DFT results

Within r2SCAN+rVV10, the reaction Si-N + HBr → Si-Br + H-N of one molecule with one Si-N bond in hydrogenated a-SiCN containing 39 atom % H (Si₃₆N₂₂C₂₈H₅₄ supercell) (at one 1.76 Å bond picked as typical, with the attacked Si bonded to 1 H, 1 N and 2 C, and the leaving N to 3 Si at angles of 106° and 117° to the bond) (remark: the glass is a bond-switching model; the highest of 2 saddles; rough, as the saddle's unstable mode wasn't resolved) is found to have a zero-point correction to the transition-state energy (relative to the free gas and the empty glass) of 0.04 eV.
The reaction Si-Si + NH3 → Si-NH2 + H-Si of one molecule with one Si-Si bond in x = 1.5 composition of a-SiOₓ modeled by Si₄₄O₆₆ (at one 2.33 Å bond picked as typical, with the attacked Si bonded to 3 O and 1 Si, and the leaving Si to 1 O and 3 Si at angles of 104°, 108° and 114° to the bond) was studied in r2SCAN+rVV10 (remark: the glass is a bond-switching model; other bonds change too; the highest of 2 saddles), where its zero-point correction to the transition-state energy (relative to the free gas and the empty glass) equals -0.04 eV.
The ligand transfer O* + NbF5 → O-NbF4* + F*, which hands F to a top Hf atom (originally bonded to 5 O) on clean surface of amorphous HfO₂ (1.19 nm² cell) was studied in r2SCAN+rVV10 (remark: one patch of a glass that a learned potential made), where its zero-point correction to the transition-state energy (relative to the separated reactants) equals 0.04 eV and its zero-point correction to the reaction energy (from the separated reactants to the product) equals 0.04 eV.
Within r2SCAN+rVV10, the reaction Si-Si + HF → Si-F + H-Si of one molecule with one Si-Si bond in a-Si:H (10% H, H₁₂Si₁₀₈ cell) (at one 2.49 Å bond picked for a low transition state, with the attacked Si bonded to 4 Si, and the leaving Si to 4 Si at angles of 82°, 111° and 132° to the bond) (remark: a learned potential made the glass; other bonds change too; some cells of the glass have a lower form; the highest of 2 saddles) is found to have a zero-point correction to the transition-state energy (relative to the free gas and the empty glass) of -0.11 eV.
Within r2SCAN+rVV10, the reaction C4H9O2* + H2 → C4H10O2 + H* at a full inhibitor layer of butanal (bound by butanal + H* → C4H9O*; 3.0 per nm²) on hydroxylated monoclinic ZrO2(-111), with 4.5 bridging OH per nm² (1.33 nm² cell) (remark: the reference surface relaxed to a lower form) is found to have a zero-point correction to the transition-state energy (relative to the separated reactants) of 0.13 eV.
The etch step (*Ge)GeCl3 + Cl(g) → *Ge• + GeCl4(g) (Cl• breaking the last Ge-Ge back bond; once the site has reacted with 2 Cl2) on Si0.5Ge0.5(100)-(2×1), with one Cl on each dimer atom (at a site where one Ge atom starts bonded to Cl at 2.17, Cl at 2.17, Cl at 2.18, Ge at 2.57 Å, 1.22 nm² cell) was studied in r2SCAN+rVV10 (remark: includes the strain of a crowded layer; one random arrangement of the alloy; without the halogen atom's spin-orbit coupling), where its zero-point correction to the transition-state energy (relative to the separated reactants) equals 0.00 eV, its zero-point correction to the adsorption energy before reaction equals 0.01 eV and its zero-point correction to the reaction energy (from the separated reactants to the separated products) equals 0.02 eV.
The reaction Si-O + NH3 → Si-NH2 + H-O of one molecule with one Si-O bond in amorphous Al2SiO5 (at one 1.57 Å bond picked for a low transition state, with the attacked Si bonded to 4 O, and the leaving O to 1 Si and 1 Al at an angle of 147° to the bond) was studied in r2SCAN+rVV10 (remark: a learned potential made the glass; other bonds change too; the attacked bond doesn't fully break), where its zero-point correction to the transition-state energy (relative to the free gas and the empty glass) equals 0.07 eV and its zero-point correction to the reaction energy (from the free gas and the empty glass) equals 0.12 eV.
The etch step (*Si)SiBr3 + Br(g) → *Si• + SiBr4(g) (Br• breaking the last Si-Si back bond) on Si(111), with one H on each top Si atom (1.15 nm² cell) was studied in r2SCAN+rVV10 (remark: its electronic state is in doubt; without the halogen atom's spin-orbit coupling), where its zero-point correction to the transition-state energy (relative to the separated reactants) equals 0.00 eV.
The reaction B-O + HF → B-F + H-O of one molecule with one B-O bond in borophosphosilicate glass (BPSG) with 3 B and 2 P atoms per 14 Si atoms (Si₂₈B₆P₄O₇₅ cell) (at one 1.35 Å bond picked as typical, with the attacked B bonded to 3 O, and the leaving O to 1 B and 1 Si at an angle of 142° to the bond) was studied in r2SCAN+rVV10 (remark: the glass is a bond-switching model; the highest of 2 saddles), where its zero-point correction to the transition-state energy (relative to the free gas and the empty glass) equals -0.02 eV.
Within r2SCAN+rVV10, the reaction Si-N + H2O → Si-OH + H-N of one molecule with one Si-N bond in amorphous SiBCN with 8% H (modelled as Si28B24N54C8H10) (at one 1.72 Å bond picked as typical, with the attacked Si bonded to 3 N and 1 C, and the leaving N to 1 B and 2 Si at angles of 108° and 117° to the bond) (remark: the glass is a bond-switching model; other bonds change too; this glass's gap and easiest reactions may be those of defects; the attacked bond doesn't fully break) is found to have a zero-point correction to the transition-state energy (relative to the free gas and the empty glass) of 0.02 eV and a zero-point correction to the reaction energy (from the free gas and the empty glass) of 0.16 eV.
Within r2SCAN+rVV10, the reaction Si-N + NH3 → Si-NH2 + H-N of one molecule with one Si-N bond in Si₅₂N₅₆H₁₆ model of Si-rich a-SiN:H with 13% hydrogen content (at one 1.71 Å bond picked as typical, with the attacked Si bonded to 1 H and 3 N, and the leaving N to 3 Si at angles of 115° and 118° to the bond) (remark: the glass is a bond-switching model; the attacked bond doesn't fully break; includes a lasting rearrangement of the glass) is found to have a zero-point correction to the transition-state energy (relative to the free gas and the empty glass) of 0.04 eV.
Within r2SCAN+rVV10, the etch step (*O)SiF3 + HF(g) + HF(g) → *OH + HF(g) + SiF4(g) (HF breaking the last Si-O back bond, with a second HF as the proton's relay; once the site has reacted with 2 HF) on (101) face of low cristobalite (SiO₂) bearing 4.9 F atoms per nm² (1.63 nm² cell) is found to have a zero-point correction to the transition-state energy (relative to the separated reactants) of 0.08 eV and a zero-point correction to the reaction energy (from the separated reactants to the separated products) of 0.07 eV.
Within r2SCAN+rVV10, the reaction Si-H + H2S → Si-SH + H2 of one molecule with one Si-H bond in hydrogenated amorphous silicon nitride (SiN:H) with 20% H (modelled as Si44N62H26) (at one 1.47 Å bond picked for a low transition state, with the attacked Si bonded to 1 H and 3 N, and the leaving H to 1 Si) (remark: the glass is a bond-switching model; other bonds change too) is found to have a zero-point correction to the transition-state energy (relative to the free gas and the empty glass) of -0.01 eV.
The reaction Ga-O + H2O → Ga-OH + H-O of one molecule with one Ga-O bond in amorphous-phase Ga₂O₃ (at one 1.82 Å bond picked as typical, with the attacked Ga bonded to 4 O, and the leaving O to 3 Ga at angles of 119° and 133° to the bond) was studied in r2SCAN+rVV10 (remark: a learned potential made the glass; other bonds change too; the attacked bond doesn't fully break), where its zero-point correction to the transition-state energy (relative to the free gas and the empty glass) equals 0.07 eV and its zero-point correction to the reaction energy (from the free gas and the empty glass) equals 0.12 eV.
Within r2SCAN+rVV10, the reaction Si-CH3 + H2 → Si-H + CH4 of one molecule with one Si-CH3 bond in amorphous organosilicate dielectric (SiCOH) averaging 0.67 methyl groups per silicon atom (simulated as Si₂₇C₁₈O₄₅H₅₄) (at one 1.83 Å bond picked for a low transition state, with the attacked Si bonded to 3 O and 1 C, and the leaving C to 3 H and 1 Si at angles of 110°, 111° and 113° to the bond) (remark: the glass is a bond-switching model; other bonds change too) is found to have a zero-point correction to the transition-state energy (relative to the free gas and the empty glass) of 0.13 eV.
The reaction Si-C + H2O → Si-OH + H-C of one molecule with one Si-C bond in hydrogenated a-SiCN containing 21 atom % H (Si₄₆N₃₂C₂₆H₂₈ supercell) (at one 1.92 Å bond picked for a low transition state, with the attacked Si bonded to 2 N and 2 C, and the leaving C to 1 H and 3 Si at angles of 84°, 111° and 113° to the bond) was studied in r2SCAN+rVV10 (remark: the glass is a bond-switching model; other bonds change too; this glass's gap and easiest reactions may be those of defects; the highest of 2 saddles; rough, as the saddle's unstable mode wasn't resolved; a higher saddle may lie on the way; counted from a lower form of the glass), where its zero-point correction to the transition-state energy (relative to the free gas and the empty glass) equals 0.06 eV.